Simulation summary

Task: estimate the r2SCAN result for LaPd2P2 (space group P4/nmm).
Answer: ρλ along the worst axis 51.1 ×10⁻¹⁶ Ω m²

Task: estimate the r2SCAN+rVV10 result for La2(C4O4)(SO4)2·4H2O (space group P21/c).
Answer: stiffness coefficient c44 20.5 GPa, stiffness coefficient c55 19.3 GPa, stiffness coefficient c66 14.5 GPa, stiffness coefficient c15 20.5 GPa, stiffness coefficient c25 2.9 GPa and stiffness coefficient c35 17.3 GPa

Task: estimate the r2SCAN result for V₂Ni₆Pt (space group C2/m).
Answer: bandwidth of hyperbolic dispersion 0.00 eV and average interband ε₂ between 800 and 2500 nm 56

Q: What does r2SCAN give for ε-diiron nitride?
A: The optical absorption per unit volume of a small spherical particle in water between 400 and 700 nm is 16 μm²/μm³ and the optical absorption per unit volume of a small spherical particle in water between 700 and 1350 nm is 5.4 μm²/μm³.